DFT results

formula; system; functional; remark; reaction energy (each species adsorbed separately) [eV]
reaction cyclo[C(CH2CH3)CH(O)CHCHCHCH]* → PhEt* + O* on Ru(10-11); PhEt: ethylbenzene; rev-vdW-DF2; not checked against measurements; -1.27